a-InGaZnO4 (6.9 OH/nm²), surface In atom (bonded to 4 O, and to Cl of the adsorbate; 1.3 Å below the adsorbate-free surface's top heavy atom) beside reacted HCl (split into Cl (on In) and H (on O)), coverage 0.86 per nm² by HSE06 ΔSCF on r2SCAN+rVV10 geometries (remark: its lab check passed, but had no case like this; one small patch, and a learned potential made the glass; the surface is metastable, as it has a lower form; other products may be lower) -> In 3d5/2 chemical shift referenced to the substrate's own In 3d5/2 line 0.68 eV